Computed values

r²SCAN+rVV10 gives the 121Sb Mössbauer parameters of K2NaGaSb2 (space group Ibam) an isomer shift against InSb (Sb) of 0.66 mm/s, a quadrupole coupling (Sb) of 10.34 mm/s, a field gradient Vzz (Sb) of -23.6 ×10²¹ V/m² and a field gradient's asymmetry (Sb) of 0.28.